Simulation summary

GaAlAsSb [P3m1], +1% biaxial strain in the (0001) plane | SCAN | electron effective mass m* 0.18 mₑ
GeZrO4 [R-3m] | r2SCAN meta-GGA (remark: doubtful: two programs disagree under PBEsol) | electron effective mass m* 0.62 mₑ
As4Ga5P [No. 160] | DFT (PBEsol) | electron effective mass m* 0.04 mₑ
Al12P6BiSb4As [Cm] | DFT-LDA | electron effective mass m* 0.15 mₑ
potassium gold scandium chloride (K2AuScCl6) [No. 225] | r2SCAN meta-GGA | electron effective mass m* 0.51 mₑ
KO3Br [R3m], -3% biaxial strain in the (0001) plane | GLLB-SC | electron effective mass m* 1.03 mₑ
Cd3S5SeZn3 [No. 156], uniaxial [11-20] strain of +3% | DFT (PBEsol) | electron effective mass m* 0.13 mₑ
magnesium hafnium oxide (MgHf2O5) [No. 63], keeping the MgTi2O5 lattice | LAK | electron effective mass m* 0.63 mₑ
cesium rhenium sulfide (CsReS4) [No. 141] | DFT (PBEsol) | electron effective mass m* 0.93 mₑ
cesium sodium chloride (CsNaCl2) [No. 63] | SCAN | electron effective mass m* 0.43 mₑ
Na3SbS4 [I-43m], at 2 GPa | GLLB-SC | electron effective mass m* 1.03 mₑ
magnesium cadmium zinc sulfide (MgCd4ZnS6) [No. 156], -2.4% equibiaxial strain in (10-10) | GLLB-SC | electron effective mass m* 0.21 mₑ
cadmium zinc sulfide (Cd5Zn2S7) [No. 160] | DFT (PBEsol) | electron effective mass m* 0.13 mₑ
AsK4PZn [No. 160] | r2SCAN meta-GGA | electron effective mass m* 0.28 mₑ
potassium tantalum niobium oxide (K2TaNbO6) [No. 160] | DFT (PBEsol) | electron effective mass m* 0.47 mₑ
indium gallium oxide (In3GaO6) [No. 146] | DFT-LDA | electron effective mass m* 0.16 mₑ